{"compound": "tetragonal InAlSb2", "space_group": "I-42d, tetragonal", "system": "under biaxial strain of +1% in the (001) plane", "method": "PET-MAD-S 1.6+D3(BJ) (machine-learned potential)", "lowest zone-center optical phonon frequency (negative if imaginary) [1/cm]": 46.15}
{"compound": "orthorhombic CoPd2Si6", "space_group": "Immm, orthorhombic", "method": "PET-OMat-S (machine-learned potential)", "remark": "without LO-TO splitting", "highest-frequency Γ mode without LO–TO splitting [1/cm]": 345}